Simulation summary

* HfZrTi2Si2Ge2 (Pm), -2% biaxial strain in the (100) plane: r2SCAN meta-GGA lattice constant a 6.937 Å, lattice constant b 3.683 Å, lattice constant c 10.18 Å, density 7.240 g/cm³, mean distance to the nearest neighbour 2.542 Å, shortest distance from Ti to its first shell of neighbours 2.555 Å
* RbLi2CuO2 (I4mm): DFT (PBEsol) density 3.954 g/cm³, mean distance to the nearest neighbour 2.043 Å, lattice constant a 3.965 Å, lattice constant c 10.41 Å, mean distance from the Rb site to its 13 nearest neighbours 2.935 Å
* Mg6SSe4Te (P3m1): DFT (PBE) bulk modulus 44 GPa
* TaNbW2 (F-43m): DFT-LDA computed band gap 0.00 eV